Computed values

Ti2Sr2O5 (P4/mmm, #123), neutral interstitial Sr, supercell size: 36 atoms, reference: pure elements; r2SCAN+SOC (remark: doubtful: it includes the strain energy of another functional's geometry); defect formation enthalpy ΔH_f: 7.82 eV
NbZrHf2N4 (Pmm2, #25), neutral antisite Nb on the Zr sublattice, supercell size: 32 atoms, reference: pure elements; r2SCAN meta-GGA; defect formation enthalpy ΔH_f: 1.47 eV
CoFrF3 (P6_3/mmc, #194), neutral Co vacancy, supercell size: 30 atoms, reference: pure elements; r2SCAN meta-GGA (remark: doubtful: the run may have ended in a false, metastable or unconverged electronic or spin state); defect formation enthalpy ΔH_f: 1.41 eV
ordered InP0.375Sb0.625 (R3m, #160), neutral P vacancy (site 3 of 3), supercell size: 48 atoms, reference: pure elements; DFT (PBEsol) (remark: doubtful: it relaxed to a cell whose proportions differ from the given one's by over 8%); defect formation enthalpy ΔH_f: 2.16 eV
Ni3AuCa2Ge4 (P-4m2, #115), neutral antisite Ge on the Ni sublattice (4-fold site), supercell size: 30 atoms, reference: pure elements; PET-OMat-S (machine-learned potential); defect formation enthalpy ΔH_f: 0.14 eV
GaCsP (Immm, #71), neutral Cs vacancy, supercell size: 30 atoms, reference: pure elements; r2SCAN meta-GGA; defect formation enthalpy ΔH_f: 1.91 eV
Pt7Nb (C2/m, #12), neutral antisite Nb on the Pt sublattice (next to 3 Nb and 9 Pt), 32-site supercell, μ_Pt at the Pt-rich limit; HSE06 hybrid DFT (remark: doubtful: it includes the strain energy of another functional's geometry); defect formation enthalpy ΔH_f: 2.71 eV
ZrTiPt2Si2 (P-4m2), neutral Si vacancy (site 2 of 2), 48-atom cell, from the pure elements; DFT-LDA (remark: doubtful: it includes the strain energy of another functional's geometry); defect formation enthalpy ΔH_f: 4.40 eV